DFT results

Crystal  Space group  Method  Result
tetragonal Hf2ZrNi4Sb4  #121  r2SCAN  Hf c-axis RMS displacement at 298 K 0.062 Å; √⟨u_⊥c²⟩ of Hf at 298 K 0.062 Å; Zr c-axis RMS displacement at 298 K 0.065 Å; √⟨u_⊥c²⟩ of Zr at 298 K 0.062 Å; Ni c-axis RMS displacement at 298 K 0.070 Å; √⟨u_⊥c²⟩ of Ni at 298 K 0.070 Å
rhombohedral ordered Ga0.5Al1.5O3  #148  r2SCAN  position of the strongest Raman peak 743 1/cm; % of total integrated Raman intensity in the dominant peak 21; absolute Raman efficiency of the dominant peak 6.5 ×10⁻⁹ per cm per sr; Raman efficiency summed over all modes 30 ×10⁻⁹ per cm per sr; average electronic contribution to the dielectric constant 3.28